Simulation summary

Task: estimate the r2SCAN meta-GGA result for La4Li4SiGe3 in C2, no. 5.
Answer: elastic Debye temperature 255.0 K

Task: estimate the DFT (PBEsol) result for wolframite-type GaTaO4 in P2/c (+2% biaxial strain in the (010) plane, other dimensions held) (remark: doubtful).
Answer: hole mass (harmonic mean over directions) 2.993 m_e

Q: What does optB86b-vdW give for orthorhombic Ti3Sn (pressure: 12 GPa)?
A: The density of states within about 0.2 eV of the Fermi level is 0.862 states/eV per atom.

Task: estimate the r2SCAN meta-GGA result for Y4CNS2 in P2/m, no. 10 (biaxially strained by -0.8% in the (001) plane).
Answer: density of states within about 0.2 eV of the Fermi level 0.212 states/eV per atom, energy relative to the unstrained cell 1.853 meV/atom and mean in-plane stress, positive in tension -2.042 GPa